DFT results

Formula; Symmetry; Functional; Effective mass of electrons [m_0]
Ag4C2SO5; Pm; HSEsol; 0.89
Cs4K2Rb2SeS3; Fmm2; PBEsol; 0.34